Computed values

Crystal, Case, Functional, Remark, O 1s BE shift (initial state only) vs. mean O BE of the defect-free film [eV], "ΔE_B(O 1s, initial state) with respect to the same site in the defect-free cell [eV]"
low-density amorphous InGaZnO₄ (4.75 g/cm³), "O atom (bonded to 2 In, 1 Ga and 1 Zn; 3.72 Å from the defect) at interstitial H (charge +1; as a hydroxyl; nearest metals Zn at 2.4 Å, Ga at 2.5 Å, Ga at 2.6 Å, In at 2.8 Å and In at 3.0 Å)", r2SCAN meta-GGA, "not checked against measurements; a learned potential made the glass; includes a lasting rearrangement of the glass; without the cell's charged background, about 0.2 eV higher per unit of positive charge; with the core hole its sign may differ", 0.97, 0.25